Computed values

At the DFT (r2SCAN) level, MnCoIrSi [F-43m] shows a bulk modulus B of 241 GPa.
At the hybrid DFT (HSE06) level, Ti2Te2O5F5 [P21/m] shows a calculated electronic band gap of 2.0 eV.
According to r²SCAN+rVV10, RbTlGeOSe2 [C2/m] has an average Bader volume per Rb atom of 28.7 Å³, an average Bader volume per Tl atom of 31.7 Å³, an average Bader volume per Ge atom of 12.4 Å³, an average Bader volume per O atom of 17.3 Å³ and an average Bader volume per Se atom of 38.0 Å³.
At the DFT (r2SCAN) level, ruthenium-99 Mössbauer spectra of Nb3VRu [C2/m] shows an isomeric shift of ruthenium referred to Ru metal of 0.04 mm/s, a Ru quadrupole coupling constant of 0.29 mm/s, an EFG Vzz (Ru) of 3.81 ×10²¹ V/m² and a Ru quadrupolar asymmetry parameter ηQ of 0.67.
At the DFT (r2SCAN) level, Ca2InGe [P21/m] shows an elastic constant C46 of 2.1 GPa.
At the r²SCAN+rVV10 level, RbTlS2 [I4/mcm] shows a Tl–S nearest-neighbor distance of 2.57 Å and a Rb–S nearest-neighbor distance of 3.43 Å.
According to DFT (r2SCAN), EuGdCuO4 [I4mm] has a ΔHf of -2.7 eV/atom.
At the DFT (r2SCAN) level, ScRh6Sn4 [P-6m2] shows a volume per atom of 18 Å³ per atom.